Computed values

Formula & Symmetry & Case & Method & Result \\
\hline
Ta$_{2}$Nb$_{2}$MoP$_{5}$ & P$\bar{6}$m2 & Bi at the Ta position, 1 in 6 & r2SCAN meta-GGA & lattice constant a 3.339 Å; lattice constant c 16.65 Å; mean distance from the doped site to its 6 nearest neighbours 2.741 Å; change in volume per atom 3.175 % \\
YScIn$_{2}$N$_{4}$ & P4mm & - & GGA-PBEsol & shear modulus (Hill average) 108.6 GPa; Young's modulus (Hill average) 270.9 GPa; elastic constant C11 328.0 GPa; elastic constant C12 72.79 GPa; elastic constant C13 127.1 GPa \\